Simulation summary

| formula | case | functional | remark | number of spin-up minus spin-down electrons with the atoms 0.35 Å apart | number of spin-up minus spin-down electrons with the atoms 0.4 Å apart |
|---|---|---|---|---|---|
| an isolated pair of neutral F and Mg atoms | lowest electronic state found, spin-unrestricted | scalar-relativistic LDA | unlike r2SCAN's | 1 | 1 |